Computed values

crystal, symmetry, theory, shear modulus of elasticity [GPa], elastic modulus [GPa], Poisson's ratio, volumetric mass density [g/cm^3], B [GPa], A^U
Pd1 Zn5, "P-62m, #189", r2SCAN, 45.8, 122, 0.33, 8.62, 117, 0.20